Simulation summary

CuAl(SO4)2Cl·14H2O (space group P-1) by r2SCAN+rVV10 -> electron mass (at 7° from [110]) 6.9 m_e, electron mass (at 8° from [1−10]) 9.7 m_e
CaHfWO6 (space group P-31c) by r2SCAN -> electron mass (in the ab plane) 2.4 m_e, electron mass (along c) 4.2 m_e
C8H18N2O4 (space group C2/m) by r2SCAN+rVV10 -> electron mass (at 5° from c) 1.2 m_e, electron mass (along b) 3.2 m_e, electron mass (at 5° from the normal to the bc plane) 16 m_e
CuPtF6 (space group P-1) by r2SCAN -> electron mass (at 20° from c) 7.1 m_e, electron mass (at 40° from b) 15 m_e, electron mass (at 25° from the normal to the bc plane) 23 m_e